Crystal; Symmetry; Case; Theory; Remark; Result
HfFeIrGa(110) surface; F4̄3m; 6.5 Å film; DFT-PBEsol; -; electron work function 4.5 eV
BaSrBi₄O₈; Cm; -; HSE06+D3; doubtful: it relaxed to a cell whose proportions differ from the given one's by over 8%; calculated energy band gap 3.9 eV
CaPSe3; P21/c; (100) surface, 11.3 Å film; DFT-r2SCAN; -; IP 5.7 eV
CoNiZn₂(110) surface; Fm3̄m; 4.0 Å film; BEEF-vdW; -; electron work function 4.5 eV
SnSi₄C₃Ge₂; Imm2; -; rev-vdW-DF2; -; mean density of states in a window of roughly ±0.2 eV centred on EF 0.173 states/eV per atom
YTlGeBr₆(112̄0) surface; P312; 3.6 Å film; DFT-HSE06; doubtful: the cell's symmetry or starting geometry may have kept it from a lower structure; "mean distance to the closest neighbouring atom 2.637 Å; z_max − z_min of the slab's atomic positions 3.480 Å; minimum nearest-neighbour distance 2.422 Å"
Mg₂AgGaSe₄; I4̄2m; -; DFT-PBEsol; -; "mh* (harmonic average over directions) 0.409 mₑ; Hill shear modulus 16.19 GPa; aggregate Young's modulus Y (VRH) 44.07 GPa; stiffness matrix element C11 67.49 GPa; stiffness matrix element C12 48.04 GPa; stiffness matrix element C13 45.88 GPa"
In₂Te; -; (110) film, about 12 Å thick, with Tl for the outermost In; HISS; -; calculated energy band gap 0.0 eV
Y₂Sc₂AlN₅(100) surface; C2/m; 4.7 Å film; DFT-PBEsol; -; electron work function 3.0 eV
TiMo₃S₆Se₂; Pmm2; -; GFN1-xTB (tight binding); doubtful: it relaxed to a cell whose proportions differ from the given one's by over 8%; mean density of states in a window of roughly ±0.4 eV centred on EF 0.501 states/eV per atom
HfNb3WC5; R3m; Zr substituting for Hf, 1 in 4; DFT-r2SCAN; doubtful: the cells may differ in a second way, such as a distortion that only some of them made, so their differences needn't come from the stated change; mean density of states in a window of roughly ±0.4 eV centred on EF 0.320 states/eV per atom
β-LiPb; Pm-3m; -; DFT-HSE06; -; mean density of states in a window of roughly ±0.4 eV centred on EF 0.289 states/eV per atom